Simulation summary

Crystal & Space group & System & Functional & Remark & Result \\
\hline
ordered Ga0.5Al1.5O3 & No. 148 & constrained to the InAl3O6 lattice & PBE & - & mean distance to the nearest neighbour 1.932 Å; mean distance from the Ga site to its 6 nearest neighbours 2.062 Å \\
germania & No. 181 & - & PBEsol & doubtful & mean distance to the nearest neighbour 1.736 Å; lattice constant c 5.897 Å; mean distance from the Ge site to its 4 nearest neighbours 1.736 Å \\
GaAl5Sb6 & No. 6 & +2.25% [010]/[100] shear strain & PBEsol & - & mean distance to the nearest neighbour 2.658 Å; shortest distance from Sb to its first shell of neighbours 2.651 Å; longest distance from Sb to its first shell of neighbours 2.681 Å \\
ordered Hf0.5Zr0.5S2 & - & two-dimensional structure, -2% in-plane biaxial strain & LDA & - & mean distance to the nearest neighbour 2.506 Å; height between the outermost atoms 2.962 Å; shortest distance from Hf to its first shell of neighbours 2.500 Å; longest distance from Hf to its first shell of neighbours 2.505 Å \\